compound; system; method; remark; mean bond distance from O to its 2 nearest-neighbor cations at the surface where the vacuum level is higher [angstrom]; average Bader charge of O bonded to 2 cations at the surface with the higher vacuum level [e]; mean bond distance from O to its 3 nearest-neighbor cations at the surface where the vacuum level is higher [angstrom]; average Bader charge of O bonded to 3 cations at the surface with the higher vacuum level [e]; average cation–OH bond length for OH coordinated to 2 cations on the higher-vacuum-level face [angstrom]; mean QTAIM charge of OH bonded to 2 cations at the surface with the higher vacuum energy level [e]
m-Hf0.5Zr0.5O2 (001) slab in vacuum (P21/c, 4 cation layers); alternating Hf and Zr planes, 2 H2O adsorbed per 27 Å² cell on each surface; r²SCAN+rVV10; "not checked against measurements; sensitive to the arrangement of H"; 2.04; -1.28; 2.10; -1.31; 2.19; -0.70